compound, space group, method, result
Cs₅TlBr₆, C2/m, HSE, calculated electronic band gap 5.22 eV
(NH₄)₂Fe(C₂O₄)Cl₃·2H₂O, P2₁/m, r2SCAN+U+rVV10, average iron spin moment with its induced spin polarisation included 5 Bohr magnetons